Computed values

With PET-MAD, by heating in classical dynamics, we obtain for potassium permanganate (space group Pnma) (temperature: 800) a temperature of its mean structure's first change of symmetry in dynamics under a universal potential of 150 K.